DFT results

According to r2SCAN+rVV10, an isolated slab with 6 metal-atom layers built from bulk P21/c HfO2 in the (001) orientation (with 1 × (3 O replaced by 2 N) on each face per 26 Å² cell) (remark: not checked against measurements) has an average cation Bader charge in cation layer 1 from the surface (averaged over both surfaces) of 2.47 e, an average cation Bader charge in cation layer 2 from the surface (averaged over both surfaces) of 2.56 e and an average cation Bader charge in cation layer 3 from the surface (averaged over both surfaces) of 2.66 e.